DFT results

Calculations on the reaction MoO2Cl2 → MoO2Cl* + Cl* on bare CoSi2(111), ending in a Si-Co-Si trilayer (1.10 nm² cell, gas at 10 Pa) with transition-state theory on rev-vdW-DF2//r2SCAN+rVV10 (remark: this method missed its lab check on sticking probabilities; a higher saddle may lie on the way; other bonds change too; the adsorbed molecule has a nearly broken bond; the product can fall back, so it assumes a further step that takes 1 s) yield a base-10 logarithm of the per-site net rate in s⁻¹ at 150 °C, assuming no competing reactions of -2.0, a base-10 logarithm of the per-site net rate in s⁻¹ at 250 °C, assuming no competing reactions of -1.7, a base-10 logarithm of the per-site net rate in s⁻¹ at 350 °C, assuming no competing reactions of -1.4 and a base-10 logarithm of the per-site net rate in s⁻¹ at 450 °C, assuming no competing reactions of -1.3. Calculations on a Mo atom (bonded to 6 F) of intact adsorbed MoF6 on amorphous Al2O3 with a surface fluorine density of 7.2 nm⁻² (coverage 0.90 per nm²) with r2SCAN+rVV10 (remark: one small patch, and a learned potential made the glass; the surface is metastable, as it has a lower form; at best metastable, as a reacted form is lower) yield a shortest Mo–F bond length of 1.80 angstrom, a distance from Mo to its farthest bonded F neighbor of 1.95 angstrom and a Δz above the uppermost heavy atom of the adsorbate-free surface of 1.5 angstrom. With optB88-vdW//rev-vdW-DF2, we obtain for the surface step CH3CH* + O* → CH2CH* + OH* on the (111) face of rhodium (remark: not checked against measurements) a ΔE_rxn (species adsorbed separately) of 0.24 eV. Calculations on an O atom (bonded to 2 In, 1 Ga and 1 Zn at 1.90 to 2.31 Å) in amorphous multicomponent oxide with In, Ga and Zn cations in a mole ratio of 3:1:2 (defect-free, quenched sample 5) with LAK on r2SCAN geometries (remark: such values missed their lab check; a learned potential made the glass) yield a ¹⁷O quadrupole coupling C_Q (eQV_zz/h) of -3.10 MHz. Calculations on interstitial F in a-InGaZnO4 at a reduced density of 4.75 g/cm³ (mean over sites, Fermi level at the conduction band minimum, against ½F2) with DD-PBE0 (remark: a learned potential made the glass; not checked against measurements) yield a defect formation energy E^f[X^q] for q = -1 of -4.10 eV. Calculations on gaseous W(PH3) (name: (phosphine)tungsten) with binary-encounter-Bethe (BEB) theory on Hartree-Fock orbitals with an ωB97M-V threshold (remark: not checked against measurements; its ionization threshold is unsure; Hartree-Fock's electronic state may differ from DFT's; a ground state's spin is unsure) yield an electron-impact ionization rate constant (Maxwellian EEDF, Te = 2 eV) of 2.2e-15 m³/s, an electron-impact ionization rate constant (Maxwellian EEDF, Te = 3 eV) of 9.3e-15 m³/s, an electron-impact ionization rate constant (Maxwellian EEDF, Te = 5 eV) of 3.5e-14 m³/s and an electron-impact ionization rate constant (Maxwellian EEDF, Te = 10 eV) of 1.2e-13 m³/s. Calculations on F on O's site next to Mg on Si's site in α-quartz SiO2 (P3221) (charge 0, spin 1/2, about C1 symmetry, nucleus: O with 1 Si at 1.67 Å and 1 Mg at 1.99 Å, with the most spin) with hybrid DFT (HSE06) (remark: HSE06, which gave the structure, may spread the hole too far) yield a site-projected net spin of p character (PAW sphere) of 0.672 electrons. Calculations on gaseous RhH(C2H4)2(acac)(NH2) (acac: acetylacetonate) with ωB97X-D3(BJ) yield a dipole moment μ of 2.47 D. With r2SCAN ΔSCF on r2SCAN+rVV10 geometries, we obtain for a surface Si atom (bonded to H and 2 Si, and to Ge of the adsorbate; level with the adsorbate-free surface's top heavy atom) beside reacted GeCl4 (split into Cl3Ge (on Si) and Cl (on Si)) on Si(100)-(2×1) with two H atoms per dimer, one at each end (coverage 0.85 per nm²) (remark: its lab check passed, but had no case like this; other products may be lower) a Si 2p3/2 binding energy (referenced to the vacuum level of the adsorbate-free surface, calibrated to one measured line) of 104.39 eV, a Si 2p3/2 binding energy shift relative to the substrate peak of 0.54 eV, an initial-state component of the Si 2p3/2 binding energy shift with respect to the substrate line of 0.33 eV and a final-state component of the Si 2p3/2 CLS (referenced to the substrate line) of 0.21 eV. Calculations on SiH4 adsorbed on amorphous Si3N4 with 4.3 NH2 and 4.3 NH per nm² (1.16 nm² cell, gas at 10 Pa) with transition-state theory on optB88-vdW//r2SCAN+rVV10 (remark: not checked against measurements; one patch of a glass that a learned potential made; the slab has a lower form) yield a base-10 logarithm of the equilibrium fractional coverage of the intact adsorbate at 250 °C, without reactions of -7.0. With HSE06 on r2SCAN geometries, we obtain for an In atom (bonded to 6 O; 3.57 Å from the defect) at interstitial H (charge +1; as a hydroxyl; nearest metals In at 2.5 Å, In at 2.6 Å, In at 2.8 Å, Ga at 3.1 Å and In at 3.1 Å) in amorphous multicomponent oxide with In, Ga and Zn cations in a mole ratio of 4:1:1 (remark: such values missed their lab check, which had only other elements; a learned potential made the glass) a ¹¹⁵In NMR quadrupolar coupling parameter C_Q of 128 MHz. With r2SCAN+rVV10//rev-vdW-DF2, we obtain for an adlayer of AlF on Al-terminated Al3Ta(110) (1.4 nm² cell) (remark: not checked against measurements; at best metastable in rev-vdW-DF2; lies above a mixture of thinner and denser layers in rev-vdW-DF2) an average binding energy per adsorbate at 6.5 per nm², with negative meaning bound of -2.27 eV. With r2SCAN-D4//ωB97X-D3(BJ), we obtain for the gas-phase dissociative electron attachment e⁻ + Nb(NtBu)Cl → Nb(NtBu)⁻ + Cl (remark: not checked against measurements) a thermochemical threshold at 0 K of 4.04 eV. Calculations on a 3-atom Au cluster on bare Ge(100), with buckled dimers (p(2×2)) with r2SCAN+rVV10 (remark: this method missed its lab check; reactions weren't searched for, so a lower one may exist) yield a ΔE (surface-bond-breaking vs lowest-energy intact configuration) of -0.35 eV. Calculations on gaseous Sn(SiH3)4 (name: tetrakis(silyl)tin) with ωB97X-D3(BJ) yield a zero-point vibrational energy of 2.729 eV. Calculations on SiCl2I2 adsorbed on Si-terminated IrSi(011) (axes b < a < c) with detailed balance with unit sticking on rev-vdW-DF2 (remark: this method missed its lab check on binding energies) yield a lg(k_des/s⁻¹) at T = 200 °C of 8.8, a lg(k_des/s⁻¹) at T = 300 °C of 10.1 and a lg(k_des/s⁻¹) at T = 400 °C of 11.0. Calculations on the gas-phase reaction e + WH6 → WH5⁺ + H + 2e with rearrangement of the fragment ion with PBE0-D3(BJ)//ωB97X-D3(BJ) (remark: not checked against measurements) yield a thermochemical threshold at 0 K of 11.16 eV. Calculations on the surface step RuCl4* + H* → RuCl3* + HCl* on the (0001) face of ruthenium with RPBE//rev-vdW-DF2 (remark: this method puts whole depositions too far uphill) yield a ΔE_rxn (species adsorbed separately) of 1.67 eV. With B2GP-PLYP-D3(BJ)//ωB97X-D3(BJ), we obtain for the gas-phase dissociative ionization e⁻ + TaEtCl3 → TaEtCl2 + Cl⁺ + 2 e⁻ (remark: not checked against measurements; a ground state's spin is unsure) a thermochemical threshold at 0 K of 17.62 eV. With scalar-relativistic CCSD(T), we obtain for a free pair of neutral beryllium and argon atoms (lowest electronic state found, head-on collision, by centre-of-mass energy) (remark: not checked against measurements) a distance of closest approach at 1 eV of 2.136 angstrom, a distance of closest approach at 3 eV of 1.625 angstrom, a distance of closest approach at 10 eV of 1.265 angstrom, a distance of closest approach at 30 eV of 0.997 angstrom, a distance of closest approach at 100 eV of 0.697 angstrom and a distance of closest approach at 300 eV of 0.4521 angstrom. With HSE06-D3(BJ)//r2SCAN+rVV10, we obtain for the reaction Mn(acac)* + Hacac(g) → Mn(acac)2* + H* (on O) at a top Mn atom (originally bonded to 5 O) on clean MnO(100) (1.35 nm² cell) (remark: not checked against measurements; a state may be metastable; a structure isn't fully relaxed) a reaction energy of the ligand uptake step of -1.65 eV. Calculations on the 12 O atoms (those within 4 Å of the defect) at an O vacancy (charge 0; the missing O was bonded to 2 In and 1 Ga; nearest metals Ga at 1.5 Å, In at 1.8 Å, Zn at 3.2 Å, In at 3.3 Å and Zn at 3.4 Å) in amorphous multicomponent oxide with In, Ga and Zn cations in a mole ratio of 5:1:6 with DFT (r2SCAN) (remark: not checked against measurements; a learned potential made the glass; includes a lasting rearrangement of the glass) yield an average initial-state O 1s BE shift vs. the same atoms in the defect-free cell of -0.35 eV. With DD-r2SCAN, we obtain for the H_i–Mg_Al center in wurtzite AlN (P63mc) (in its lowest form at each charge) (remark: the pair may not be bound; not checked against measurements) a charge-state -2 relaxation volume, Fermi level pinned to the valence band edge of 9.3 Å³, a relaxation volume in charge state -2 with the Fermi level at the conduction band minimum of -4.7 Å³, a strain derivative of the defect formation energy, dE_f/dε, for biaxial tension in the (001) plane, q = -2, EF at the VBM of -375 meV/%, a dE_f/dε for uniaxial stress ∥ [100] (ε > 0 in tension, q = -2, EF = E_VBM, min. over orientations) of -138 meV/% and a maximum strain derivative of the defect formation energy over orientations, uniaxial tension along [100], charge state -2, Fermi level at the VBM of -131 meV/%. With hybrid DFT (HSE06), we obtain for a Si_O center in monoclinic Ga2O3 (on the 4i site with 3 Ga neighbours at a mean 1.87 Å) a Si–O nearest-neighbour bond length for charge +4 of 1.66 angstrom, an off-center displacement of Si (charge state +4) of 2.46 angstrom, a Si–O nearest-neighbour bond length for charge +2 of 1.70 angstrom, an off-center displacement of Si (charge state +2) of 1.68 angstrom, a Si–O nearest-neighbour bond length for charge 0 of 1.79 angstrom and an off-center displacement of Si (charge state 0) of 0.67 angstrom. Calculations on the reaction SiCl3(NiPr2)(g) + e⁻ → SiCl3⁻(g) + NiPr2(g) with PBE0-D3(BJ)//ωB97X-D3(BJ) (remark: not checked against measurements) yield a thermochemical threshold at 0 K of 1.11 eV. With r2SCAN+rVV10, we obtain for an inhibitor layer of 1-hexyne (bound by BuCCH → C6H9* + ½ H2) on clean copper (111) surface (1.48 nm² cell) (remark: this method missed its lab check on layers' densities and losses) a saturation coverage, until sites run out or further molecules gain over 0.8 eV less than the first of 6.1 molecules per nm². Calculations on the aqueous equilibrium [PtCl(OH)5]²⁻ + Cl⁻ + H⁺ ⇌ [PtCl2(OH)4]²⁻ + H2O with PBE0-D3(BJ)/SMD//B3LYP-D4 with no outer waters and a literature proton hydration energy (remark: not checked against measurements, and ωB97M-V/SMD's mean absolute error on binding constants is 8.1 log units) yield a logarithm of the equilibrium constant (log_10 K) at 25 °C of 16.8. With detailed balance with unit sticking on r2SCAN+rVV10//rev-vdW-DF2, we obtain for atomic Cl adsorbed on N/Ti-terminated TiN(100) (remark: the same calculation in rev-vdW-DF2 missed its lab check on binding energies) a lg(k_des/s⁻¹) at T = 200 °C of -30.2, a lg(k_des/s⁻¹) at T = 300 °C of -22.5 and a lg(k_des/s⁻¹) at T = 400 °C of -17.1. Calculations on the Si(NH2)2(OH)-N(SiH3)2 + H3O⁺ acid hydrolysis reaction in water (Si–N cleavage, silicon nitride cluster model) (3 further explicit waters, etchant at 1 mol/L, associative path) with ωB97M-V/C-PCM//B3LYP-D4 (remark: this method missed its lab check; probably overstates the barrier, as another protonated group would leave first; ωB97M-V's Si-N barriers are far below those from measured etch rates) yield a largest free energy barrier at 25 °C measured from the reactants or any preceding minimum of 82.1 kJ/mol and a log10 of the Eyring rate constant per bond (s⁻¹) at 25 °C and 1 M etchant of -1.6. Calculations on an isolated pair of neutral N and Nb atoms (lowest electronic state found, spin-unrestricted) with scalar-relativistic r2SCAN yield an excess of α over β electrons at an interatomic distance of 0.45 Å of 2, an excess of α over β electrons at an interatomic distance of 0.5 Å of 2, an excess of α over β electrons at an interatomic distance of 0.6 Å of 2, an excess of α over β electrons at an interatomic distance of 0.7 Å of 2, an excess of α over β electrons at an interatomic distance of 1.1 Å of 2 and an excess of α over β electrons at an interatomic distance of 1.2 Å of 2. Calculations on an isolated slab with 6 metal-atom layers built from bulk P21/c Hf0.5Zr0.5O2 in the (100) orientation (Hf and Zr in alternate planes, with 1 HCl taken up on each face per 27 Å² cell) with one-shot HSE06 on r2SCAN+rVV10 orbitals and geometries (remark: not checked against measurements; sensitive to the arrangement of H; the k-mesh can miss a band edge) yield a bulk-based electron affinity of the surface with the higher vacuum level of 4.00 eV and an electron affinity (EA) based on the bulk conduction band edge, on the side where the vacuum level is lower of 3.96 eV. Calculations on an adlayer of acac on Al-terminated RuAl(100) (1.07 nm² cell, acac: acetylacetonate) with optB88-vdW//rev-vdW-DF2 (remark: not checked against measurements; a forced packing, past saturation) yield an adsorbate formation energy, averaged over all adsorbates at 5.6/nm², with respect to CH4(g), H2O(g) and H2(g) of 3.89 eV.